Calculated properties

GaLiP₂Zn (P4̄m2, tetragonal) was studied in HSE06 hybrid DFT, where its calculated minimum direct energy gap equals 1.69 eV.

Within r2SCAN meta-GGA, B₂Ir₂Lu (Fddd, orthorhombic) is found to have a heat of formation of -0.79 eV atom⁻¹.

F₆Mn₂Ni (P2, monoclinic) was studied in r2SCAN+U, where its ρ equals 4.28 g/cm^3.

CuNaSe₃Ti (Cmcm, orthorhombic) was studied in HSE06 hybrid DFT, where its calculated bandgap equals 0.22 eV.